DFT results

With ωB97M-V/SMD//B3LYP-D4, we obtain for the third transition state in the aqueous oxidation of the Si-Si bond of Si(SiH3)(OH)2-SiH3 (a cluster model of silicon) by H2O2 (2 further explicit waters, etchant at 1 mol/L, multistep oxidation; at this point: Si-O forms, Si-Si breaks, O-O breaks and H transfer) a Wiberg bond index of the Si–Si bond to the leaving group of 0.69, a net atomic charge of the silicon centre from intrinsic atomic orbitals of 1.19 e and an IAO partial charge of the leaving silicon atom of 0.29 e.

Calculations on the third transition state in the aqueous oxidation of the Si-Si bond of Si(OH)3-SiH2PH2 (a cluster model of phosphorus-doped silicon) by H2O2 (3 further explicit waters, etchant at 1 mol/L, multistep oxidation; at this point: Si-O forms, Si-Si breaks, O-O breaks and 2 H transfers) with ωB97M-V/SMD//B3LYP-D4 yield a Wiberg bond index of the Si–Si bond to the leaving group of 0.65, a net atomic charge of the silicon centre from intrinsic atomic orbitals of 1.62 e and an IAO partial charge of the leaving silicon atom of 0.34 e.